Computed values

According to HSE06 hybrid DFT, the neutral O vacancy (next to 1 Pb, 1 Ti and 1 Zr) in lead zirconium titanium oxide Pb2ZrTiO6 (Cm) (40-atom cell) has a theoretical width of the largest electronic gap close to E_F of 1.844 eV and a theoretical highest occupied to lowest unoccupied eigenvalue gap of 1.844 eV. According to LAK, Ta2Nb2Se3S3 (Pm) has a theoretical band gap E_g of 0.00 eV. According to N12, Pd3AgZn (C2/m) has a mean density of states in a window of roughly ±0.2 eV centred on E_F of 0.362 states/eV per atom. At the r2SCAN meta-GGA level, the (010) facet of Fe6PdNi5 intermetallic (Cmmm) (5.3 Å film) shows a mean density of states in a window of roughly ±0.2 eV centred on E_F of 0.887 states/eV per atom, a spin polarisation in the vicinity of the Fermi level of -62.76 % and a highest spin moment of any atom of 3.285 μB. According to HSE12s, Fe3Pt6Mn2Ni intermetallic (C2/m) (remark: not the ground state) has a magnetic moment per atom of 1.89 Bohr magnetons per atom. According to r2SCAN meta-GGA, a C substitutional on N (site 6 of 7) in hafnium zirconium titanium nitride HfZr5TiN7 (Cm) (1 in 21) has a ΔE_sub of 1.37 eV. According to r²SCAN+rVV10, Co2PtNi2 intermetallic (R-3m) has a mean density of states in a window of roughly ±0.2 eV centred on E_F of 1.039 states/eV per atom, a spin polarisation in the vicinity of the Fermi level of -73.37 % and a highest spin moment of any atom of 2.046 μB. According to HSE06 hybrid DFT, ScSeS (C2/m) has an atomic volume of 22.8 Å3/atom. At the GGA-PBEsol level, RhIn2 (I4/mcm) shows a formation enthalpy of -0.35 eV atom⁻¹. At the PET-OMAD-S (machine-learned potential) level, a Tl substitutional on In (3-fold site) in Ba2AgIn2 intermetallic (C2/m) (1 in 12) shows a ΔE_sub of 0.13 eV. At the HSE06 hybrid DFT level, the AmOCl(101) surface (P4/nmm) (10.2 Å film) (remark: doubtful) shows a theoretical band gap E_g of 2.03 eV. At the r2SCAN meta-GGA level, MgHf2In intermetallic (P4/mmm) shows an a of 4.355 Å, a lattice constant c of 4.477 Å, a crystal density of 9.702 g cm⁻³, a mean distance to the closest neighbouring atom of 3.079 Å and an average distance d_avg from Hf to the 12 nearest atoms of 3.108 Å.